DFT results

r2SCAN predicts that orthorhombic Ag2 Ba2 O2 Se2 Zn1 in Cmce has a cell volume per atom of 20.6 A^3/atom. r2SCAN gives rhombohedral Nb39 O40 in R-3 (nonmagnetic calculation) a cell volume per atom of 12.4 A^3/atom.